r2SCAN run on HfZr5Al6 intermetallic in C2/m, no. 12, dopant pair: middle finished: shortest Hf···Hf pair distance d_min = 4.134 Å
r2SCAN run on HfZr9Ga6O2 in C2/m, middle pair finished: shortest Hf···Hf pair distance d_min = 4.716 Å
r2SCAN run on ordered Hf0.25Ti1.75ZnN in C2/m, no. 12, near pair finished: shortest Hf···Hf pair distance d_min = 3.131 Å